Simulation summary

Within HSE06, cubic BTO (Pmmm initial structure) (remark: doubtful: it includes the strain energy of another functional's geometry) is found to have an energy relative to the P4mm phase of 10.16 meV/atom. Within PBE+D3(BJ), ScAsSe2Te [R3m] is found to have a calculated density of 5.558 g/cm³, an average nearest-neighbor distance of 2.728 angstrom, a unit-cell parameter a of 3.859 angstrom, a cell parameter along the c axis of 56.35 angstrom and a mean As-site bond distance (CN = 6) of 2.757 angstrom. Within PBEsol, Co₃Pd₃In₂Bi₂ [Pmm2, No. 25] is found to have an atomic volume of 17.7 Å³ per atom. TaNb₅P₆ [P6̄, No. 174] was studied in PBE (remark: doubtful), where its DOS near E_F (about ±0.4 eV) equals 0.423 states/eV per atom. In the lab, MgSnO3 (phase not stated) shows an optical gap of 3.38 eV (film, direct allowed, spray-deposited from 1:1 Mg:Sn solution, annealed at 500 C, Tauc plot). Within PBE, MgSnO₃ (magnesium metastannate) [Pnma, No. 62] is found to have a calculated band gap of 1.98 eV. Within r2SCAN, a two-dimensional structure of NbSnS₄ is found to have a work function φ of 5.68 eV. Within optB88-vdW, Li₂GeS₃ (lithium metathiogermanate) [Cc, No. 9] is found to have an atomic volume of 20.5 Å³ per atom. Within r2SCAN, In3GaP2As2 [Cm] (+0.5% uniaxial strain along [010]) is found to have a strain energy E_s of 0.177 meV/atom and a uniaxial normal stress (compression negative) of 0.465 GPa.